Computed values

CHCHCHCHCH on I/Rh(111) at an I precoverage of 3.0 atoms/nm² (cell cross-section 1.01 nm^2) was studied in RPBE//rev-vdW-DF2 (remark: the same calculation in rev-vdW-DF2 missed its lab check on clean surfaces), where its formation energy (against CH4(g) and H2(g)) equals 6.47 eV and its change in adsorption energy from the clean surface (positive if weaker) equals 0.46 eV.
the rutile phase of TiO$_{2}$ ((101) film coherently strained to RhO$_{2}$, space group P21/c, ideal rutile axes, single domain, T = 0 K, constant strain) was studied in r2SCAN+rVV10 with PBEsol's Born charges and ε∞ (remark: this method missed its lab check; functionals disagree over twofold along one direction; undoped rutile TiO2 comes out much too soft), where its mean static permittivity equals 224, its static permittivity normal to the film equals 318, its static permittivity along a equals 230, its static permittivity along b equals 156 and its static permittivity along c equals 286.
SiCl$_{3}$OCH$_{3}$* → CH$_{3}$O* + SiCl$_{3}$* on Si-terminated TaSi$_{2}$(10$\bar{1}$2) was studied in harmonic transition-state theory on r2SCAN+rVV10//rev-vdW-DF2 (remark: the same calculation in rev-vdW-DF2 missed its lab check on barriers; DFT didn't follow the whole path), where its log10 of the forward rate constant in s⁻¹ (200 °C) equals 6.2, its log10 of the forward rate constant in s⁻¹ (300 °C) equals 7.0, its log10 of the forward rate constant in s⁻¹ (400 °C) equals 7.6, its log10 of the backward rate constant in s⁻¹ (300 °C, per site at unit coverages) equals 0.5 and its log10 of the reaction probability per collision from the gas (300 °C) equals -5.8.
A surface Si atom (bonded to 4 Ni and Si, and to Zn of the adsorbate; 0.2 Å above the adsorbate-free surface's top heavy atom; one of 2 alike) beside reacted ZnMe2 (split into CH3Zn (on Ni and Si) and CH3 (on Si)) on NiSi(010) (clean surface, Pnma indexing, b = shortest axis) (adsorbed at an areal density of 0.89/nm²) was studied in r2SCAN on r2SCAN+rVV10 geometries (remark: the thin slab distorts; the surface is metastable, as it has a lower form; other products may be lower), where its Bader charge of Si (ground state) equals 0.12 e, its Bader charge of Si (with the core hole, counting its charge) equals -0.60 e and its range of the initial-state Si 2p3/2 shifts over the like atoms (highest less lowest) equals 0.06 eV.
CaPd2P2 (I4/mmm) ((111) top surface, current along [1-10], single crystal with fully diffuse surfaces) was studied in r2SCAN + a Boltzmann size-effect model (remark: not checked against measurements; its bulk resistivity comes from a calculation that missed its lab check), where its thin-film resistivity at 295 K (5 nm thick) equals 47.8 μΩ cm, its thin-film resistivity at 295 K (10 nm thick) equals 39.3 μΩ cm and its thin-film resistivity at 295 K (20 nm thick) equals 34.9 μΩ cm.
The (H$_{\mathrm{i}}$–Sc$_{\mathrm{Si}}$) defect complex in 4H-SiC (P6$_{3}$mc) (4H polytype, charge 0, Cs symmetry, atom: the defect's H, with 1 C as neighbours) was studied in DFT-r2SCAN, where its on-site force constant (stiffest axis, with all other atoms held) equals 33.9 eV/Å², its on-site force constant (middle axis, with all other atoms held) equals 3.65 eV/Å², its on-site force constant (softest axis, with all other atoms held) equals 3.28 eV/Å² and its harmonic zero-point energy with H less that with D equals 88 meV.
Within LDA on r2SCAN+rVV10 geometries, a shorted capacitor of polar (Pca21) Hf0.5Zr0.5O2 (001) between Mo(110) electrodes (8 cation planes thick, ordered alloy, bcc Mo strained to fit the film, abrupt single-domain model, polarization counted from cubic fluorite, with Al in place of all the outermost cations and 1/2 O removed for each outermost cation at its top interface, polarized toward the top interface) (remark: not checked against measurements) is found to have an out-of-plane electric field in the film (negative if it opposes the polarization) of -3.1 MV/cm.
the gas-phase dissociative ionization e⁻ + ZrF4(NHMe2) → ZrF3(NHMe2) + F⁺ + 2 e⁻ was studied in B2GP-PLYP-D3(BJ)//ωB97X-D3(BJ) (remark: not checked against measurements), where its thermochemical threshold energy at 0 K equals 24.15 eV.